At the DFT (r2SCAN) level, Mg on B's site next to interstitial H in h-BN [P63/mmc] (at the measured lattice, charge 0, Cs symmetry, atom: the defect's H, with 1 N and 1 Mg as neighbours) shows a single-atom (Einstein) wavenumber (stiffest axis, with all other atoms held) of 3246 cm-1, a single-atom (Einstein) wavenumber (middle axis, with all other atoms held) of 1139 cm-1 and a single-atom (Einstein) wavenumber (softest axis, with all other atoms held) of 1048 cm-1.